Computed values

formula  symmetry  system  theory  out-of-plane strain ε_⊥ for the (11-20) orientation [%]
TiCoSi  P-62m  -3.6% biaxial strain in the (11-20) plane  PBE  3.247
soda niter (sodium nitrate)  -  +0.75% biaxial strain in the (11-20) plane  PBE  -0.474
α-quartz silica  P3_121  +2% biaxial strain in the (11-20) plane  PBE  -0.007
trigonal Sn5SiGe6  P3m1  -1% biaxial strain in the (11-20) plane  PBEsol  0.749
trigonal AuNiPdSn  P3m1  -1.2% biaxial strain in the (11-20) plane  PBEsol  1.970
trigonal TaWSSe3  P3m1  -3.6% biaxial strain in the (11-20) plane  rVV10  1.919
rhombohedral Ti2Pt2GeSi  R3m  -1% biaxial strain in the (11-20) plane  PBEsol  0.857
hexagonal HfMn2  P6_3/mmc  -1% biaxial strain in the (11-20) plane  LDA  1.350
InBSb2  P3m1  -0.8% biaxial strain in the (11-20) plane  PBEsol  1.012
trigonal CdZnS2  P3m1  +4.5% biaxial strain in the (11-20) plane  PBEsol  -3.838
wurtzite magnesium selenide  -  +1.5% biaxial strain in the (11-20) plane  PBEsol  -1.564
hexagonal TiWGe  P-62m  -0.5% biaxial strain in the (11-20) plane  r²SCAN  0.525
rhombohedral Al2PBi  R3m  +0.75% biaxial strain in the (11-20) plane  PBE  -0.470
trigonal barium antimonate  P-31m  -2.4% biaxial strain in the (11-20) plane  PBEsol  1.943